Calculated properties

When the C_B(-1,0) C_B(-1,1) C_B(0,0) C_B(0,1) C_N(-1,-1) C_N(-1,0) C_N(0,-1) C_N(0,0) defect complex in hBN is calculated with ΔSCF with r²SCAN, the triplet above the ground state is 1.53 eV.